Simulation summary

SnSi₄CGe₄ in I4̄m2, P_C, 1 in 5
functional: HSE06
substitution energy: -3.3 eV

In3GaAl2As2P4 in Cm
functional: PBEsol
orientationally averaged effective hole mass (harmonic average): 0.181 m₀
energy relative to the composition-weighted average of In₃GaAl₂As₆ and In₃GaAl₂P₆ in their Cm forms: 0.507 meV atom⁻¹

Sn3Ge6Si in Cm, Sb substituting for Ge (site 2 of 6), 1 in 18
functional: PBEsol
substitution energy: 0.6 eV

MgZnAl4O8 in R3m, neutral Al vacancy (4-fold site), 56-atom cell
functional: r2SCAN
average nearest-neighbor outward relaxation at the defect site: 0.257 Å
maximum atomic displacement in the host lattice: 0.328 Å

Zr₂CoGa (0 1 0) surface in P2₁/m, 7.5 Å film
functional: vdW-DF3-opt2
electronic density of states near the Fermi level (within about 0.2 eV): 0.982 states/eV per atom

HfTiSi (101̄0) surface in P6̄2m, 18.0 Å film
functional: r2SCAN
mean nearest-neighbour distance: 2.631 Å
slab thickness d between the centres of the outermost atoms: 16.61 Å
smallest interatomic separation: 2.521 Å

TiVRhGa in F-43m, (110) surface, 8.6 Å film
functional: HSE06
net magnetic moment μ: 0.8 μ_B/atom

TlMnAlF₆ in P312, Alᵢ (q = 0), 27-atom cell
functional: PBEsol+U
calculated largest energy gap near the Fermi level: 1.475 eV
calculated occupied-unoccupied gap: 0.797 eV

Rh₂Ga₅ in P1̄, V_Ga (q = 0) (9-fold site), 28-atom cell
functional: HSE06
electronic density of states near the Fermi level (within about 0.4 eV): 0.223 states/eV per atom

Ca₃Ir₂B (1 1 0) surface in C2/c, 12.2 Å film
functional: HSE06
electronic density of states near the Fermi level (within about 0.2 eV): 0.300 states/eV per atom

cinnabar-type HgTe
functional: M06-2X
calculated largest energy gap near the Fermi level: 3.112 eV
calculated occupied-unoccupied gap: 3.112 eV
experiment: HgTe (phase not stated): band gap = 0.0 eV (zero-gap material)

Ag₂TcI₆ in R3̄, Sb_Tc, 1 in 4
functional: rVV10
electronic density of states near the Fermi level (within about 0.4 eV): 0.839 states/eV per atom

Sb₂OSSe in C2/m
functional: rVV10
remark: doubtful
orientationally averaged effective hole mass (harmonic average): 0.574 m₀

VRu₃ (1 1 1) surface in Pm3̄m, 10.8 Å film
functional: HSE06
remark: doubtful: it includes the strain energy of another functional's geometry
specific surface energy: 2.4 J m-2

β-Nb2C in P-31m
functional: r2SCAN+SOC
electronic density of states near the Fermi level (within about 0.4 eV): 0.438 states/eV per atom

CdIn2O4 in I41/amd, Tl substituting for Cd, 1 in 4
functional: DD-r2SCANH
remark: doubtful
total magnetic moment per cell: 0.500 μB
highest spin magnetic moment among all atomic sites: 0.098 μB

RbSrCl₂Br (1 0 0) surface in P4/mbm, 7.6 Å film
functional: sX-LDA
calculated electronic band gap: 5.3 eV

AsS2 in P21, Si substituting for S (site 1 of 8), 1 in 16
functional: HISS+SOC
calculated largest energy gap near the Fermi level: 1.711 eV
calculated occupied-unoccupied gap: 1.711 eV

Mg₂ZnN₂ (1 0 0) surface in I4/mmm, 7.8 Å film
functional: LDA
remark: doubtful: it includes the strain energy of another functional's geometry
specific surface energy: 1.8 J m-2

Co₂NiAl₃ in P4/mmm, Nᵢ (q = 0), 24-atom cell
functional: vdW-DF-cx
electronic density of states near the Fermi level (within about 0.4 eV): 0.469 states/eV per atom

CaRhSiN (1 0 0) surface in P4/nmm, 3.9 Å film
functional: PBEsol
remark: doubtful
electronic density of states near the Fermi level (within about 0.2 eV): 0.159 states/eV per atom

Sc4MgZnGa2 in P4/mmm
functional: r2SCAN-L
remark: doubtful: it includes the strain energy of another functional's geometry
energy relative to the composition-weighted average of Sc₂ZnGa and Sc₂MgGa in their Fm3̄m forms: -1.481 meV atom⁻¹

Zr₂Ni₂Sb, (100) slab, about 10 Å thick (on the ordered crystal's own axes)
functional: HSE06
work function φ: 3.5 eV

Ru₃Co₃Ge₂Si₄ in Amm2, Co_Si (q = 0) (next to 4 Co, 2 Ge, 4 Ru and 4 Si), 36-atom cell
functional: HISS
electronic density of states near the Fermi level (within about 0.4 eV): 0.213 states/eV per atom
DOS spin polarization near EF: 36.36 %
total magnetic moment per cell: 12.29 μB
highest spin magnetic moment among all atomic sites: 2.241 μB

NiI₃ in R3̄, nanosheet, 1 layer
functional: r2SCAN+D3(BJ)
work function φ: 5.9 eV

Ru₃RhPt₂ (112̄0) surface in P3m1, 4.1 Å film
functional: PBEsol
specific surface energy: 3.0 J m-2

Pd₄Zn₂SnGe in P4/mmm
functional: r2SCAN
unit-cell parameter a: 4.363 Å
cell parameter along the c axis: 6.420 Å

Bi2O2Se in C2/c, (001) surface, 11.5 Å film
functional: GW (G0W0@PBEsol)
calculated electronic band gap: 2.9 eV

Ba₂SrPd₉ in C2/m, Baᵢ (q = 0), 36-atom cell
functional: PBEsol
electronic density of states near the Fermi level (within about 0.4 eV): 0.576 states/eV per atom

AlB2-type YB₂
functional: HISS
electronic density of states near the Fermi level (within about 0.4 eV): 0.224 states/eV per atom

Hf₃Si₂ in P4/mbm, Pd_Si, 1 in 12
functional: r2SCAN
substitution energy: 1.3 eV

SrMoF₆ in Fm3̄m
functional: r2SCAN
electronic density of states near the Fermi level (within about 0.4 eV): 0.519 states/eV per atom
DOS spin polarization near EF: 100 %
highest spin magnetic moment among all atomic sites: 1.301 μB